Calculated properties

formula & case & theory & remark & result \\
\hline
α-cristobalite SiO2(101) with 4.9 single silanols per nm² & band of the symmetric C-H stretch of CH3 bonded to Si (3 modes per cell) at the reacting site before the step O-SiMe3* + SiCl4 → O-SiCl3* + SiMe3Cl (earlier: SiMe3(NMe2) binds at O-H and loses NMe2 as HNMe2), 1.6 nm² cell & r2SCAN+rVV10 & not checked against measurements & IR intensity per cell with the field normal to the surface 2.1 km/mol \\
(2×1)-reconstructed Si(100) surface with each dimer atom capped by a single H & band of the bend of CH bonded to two C (the 7th highest in wavenumber of 9 such; one mode per cell) at the reacting site after the step Si-H* + SiPh(OMe)3 → Si-SiPh(OMe)2* + MeOH, 1.2 nm² cell & r2SCAN+rVV10 & not checked against measurements; the product may have lower forms & IR intensity per cell with the field normal to the surface 0.0 km/mol \\
NH$_{2}$/NH-terminated β-Si$_{3}$N$_{4}$(10$\bar{1}$0) (4.5 NH$_{2}$ nm⁻², 4.5 NH nm⁻²) & band of the bend of NH bonded to two Si (mixed with the rock of CH3 bonded to N; 2 modes per cell) at the reacting site after the step N-H* + Hf(NMe2)4 → N-Hf(NMe2)3* + HNMe2, 1.3 nm² cell & PBEsol & not checked against measurements; the product may have lower forms; rough, from few k-points & I$_{IR}$ per cell (in-plane, x + y) 440 km/mol \\